## BaSrCaMgSn2O8 (P3m1)
DFT (PBE) results
CBM effective mass: 0.36 mₑ